Simulation summary

RuCp2 adsorbed on amorphous HfO2 with 6.7 OH per nm² (coverage 0.84 per nm², intact) was studied in r2SCAN+rVV10 (remark: one small patch, and a learned potential made the glass), where its shortest nonbonded distance from H of the adsorbed species to Hf of the substrate surface equals 3.05 Å and its largest adsorption-induced change in Ru-C bond length equals 0.018 Å.